Calculated properties

Task: estimate the rev-vdW-DF2 result for BaBiSb (C2/c) (remark: doubtful: it includes the strain energy of another functional's geometry).
Answer: mixing enthalpy with respect to Fd-3m BaBi2 and Fd-3m BaSb2 3.820 meV/atom

Task: estimate the SOGGA result for the (101) surface of tetragonal Y4Ag (I4/mmm) (6.9 Å slab).
Answer: near-Fermi-level density of states (DOS, window half-width ≈ 0.2 eV) 1.775 states/eV per atom

Task: estimate the rMGGAC result for the (110) surface of RuPtP (F-43m) (3.9 Å film).
Answer: work function Φ 4.9 eV

Task: estimate the LDA result for a neutral Nb-on-Te antisite (site 1 of 2) in NbW3Se6Te2 (P3m1) (36-atom cell).
Answer: near-Fermi-level density of states (DOS, window half-width ≈ 0.4 eV) 0.372 states/eV per atom

Q: What does r²SCAN give for the (11-20) surface of rhombohedral Ba2NiP (R3m) (6.1 Å slab)?
A: The work function Φ is 2.1 eV.

Q: What does HSE06 give for rhombohedral ZnSn2Bi (R3m)?
A: The near-Fermi-level density of states (DOS, window half-width ≈ 0.2 eV) is 0.357 states/eV per atom and the average vF is 9.955 10⁵ m/s.

Task: estimate the TASK result for the (100) surface of La3Pd (Pnma) (10.8 Å film).
Answer: work function Φ 2.4 eV

Q: What does rev-vdW-DF2 give for the (010) surface of monoclinic Ti4Mo (P21/m) (4.4 Å slab)?
A: The near-Fermi-level density of states (DOS, window half-width ≈ 0.2 eV) is 1.325 states/eV per atom.